Compound	Space group	System	measured	Theory	Remark	Result
CuAu-ordered GaAs$_{0.5}$Sb$_{0.5}$	P$\bar{4}$m2, #115	tin atom occupying an antimony lattice site, 25% Sn	-	MS2	-	calculated E$_{LUMO}$ − E$_{HOMO}$ 0.000 eV
C$_7$Si$_5$	P1, #1	-	-	GFN1-xTB (tight binding)	-	bulk modulus B$_0$ 197 GPa
InN$_3$Sc$_2$	C2/m, #12	-	-	GGA-PBE	-	formation energy from the elements -1.11 eV/atom
nickel monoaluminide	-	slab model of the (110) surface, about 12 Å thick, with Si for the outermost Al	-	GGA-PBEsol	-	mean density of states in a window of roughly ±0.2 eV centred on E$_F$ 0.394 states/eV per atom
thorium tetrachloride	I4$_1$/amd, #141	neutral vacancy on the chlorine sublattice, 30-atom cell	-	r²SCAN	-	cell spin magnetic moment 1 μ_B; largest atomic spin magnetic moment 0.249 μ_B
HgSeTeZn	R3m, #160	(11$\bar{2}$0) face, 6.4 Å film	-	PBEsol+D3	doubtful: it includes the strain energy of another functional's geometry	surface energy σ 0.40 J/m²
C$_2$NbV	R$\bar{3}$m, #166	(10$\bar{1}$0) face, 4.4 Å film	-	GGA-PBE	-	workfunction 4.39 eV
ordered Mg$_{0.5}$Zn$_{0.5}$O	Pmc2$_1$, #26	(010) face, 16.8 Å film	-	optB88-vdW	-	electron affinity (EA) 3.22 eV
monoclinic HfO2	P21/c	(001) surface, 5.2 Å film	-	r2SCAN+D3(BJ)	-	surface energy σ 1.66 J/m²
Ge$_2$SeSn$_2$Te$_3$	Cm, #8	-	-	GLLB-SC	-	hole effective mass (harmonic mean over directions) 0.260 m₀
rutile VO2	P42/mnm	-	-	DFT-LDA	-	mean density of states in a window of roughly ±0.2 eV centred on E$_F$ 0.565 states/eV per atom; spin polarization P close to the Fermi level 65.55 %; largest atomic spin magnetic moment 0.931 μ_B
CSi$_5$Sn$_2$	P$\bar{4}$2m, #111	-	-	GGA-PBE	-	formation energy from the elements 0.39 eV/atom
Sb$_2$Se$_2$Te	-	neutral vacancy on the antimony sublattice (next to 3 Se and 3 Te) in a sheet, 35-atom cell	-	GGA-PBE	doubtful	workfunction 4.98 eV
C$_2$HfSi	P3m1, #156	(11$\bar{2}$0) face, 10.1 Å film	-	PET-OMAD-S (machine-learned potential)	-	surface energy σ 1.33 J/m²
MnP-type palladium monosilicide	Pnma, #62	-	-	GGA-PBE	-	mean density of states in a window of roughly ±0.4 eV centred on E$_F$ 0.259 states/eV per atom
luzonite-type In$_{0.25}$Ga$_{0.75}$N	-	-	-	SevenNet-l3i5+D3(BJ) (machine-learned potential)	-	bulk modulus B$_0$ 165 GPa
AgNi	-	slab model of the (110) surface, about 8 Å thick	-	WC	-	mean density of states in a window of roughly ±0.2 eV centred on E$_F$ 1.416 states/eV per atom; spin polarization P close to the Fermi level -71.85 %; largest atomic spin magnetic moment 0.477 μ_B
hexagonal K₅AuPAs	P6₃mc, hexagonal	neutral Au on the P site (Au(P)), 32-atom cell, from the pure elements	-	SevenNet-l3i5 (machine-learned potential)	-	formation energy 0.69 eV
β-cristobalite silica	I$\bar{4}$2d, #122	(110) face, 5.3 Å film	SiO2 (phase not stated): mean surface energy = 0.3 J/m²	Tersoff (force field)	-	surface energy σ 2.51 J/m²
ordered Sn$_{0.25}$Si$_{0.75}$C	P$\bar{4}$3m, #215	neutral vacancy on the carbon sublattice, 32-atom cell	-	GGA-PBEsol	doubtful: the moment doesn't fit the electron count, so bands are partly filled on this k-mesh	cell spin magnetic moment 1.469 μ_B; largest atomic spin magnetic moment 0.102 μ_B
Hf$_2$SSe$_2$Te	Pm, #6	-	-	r2SCAN+D3(BJ)	-	mean spacing of neighbouring layers 6.375 angstrom
Sn2GeSeTe2	P3m1	Sb substituting for Te (next to 3 Ge and 3 Sn), 1 in 8	-	r²SCAN	doubtful: it includes the strain energy of another functional's geometry	substitution energy E$_{sub}$ 0.58 eV
Li$_4$Mg	C2/m, #12	(100) face, 13.7 Å film	-	DFT-LDA	-	calculated band gap E$_g$ 0.00 eV
3R-NbSe2	R3m	-	-	rev-vdW-DF2	doubtful: the k-mesh, or the interpolation on it, may be too coarse	mean density of states in a window of roughly ±0.2 eV centred on E$_F$ 0.923 states/eV per atom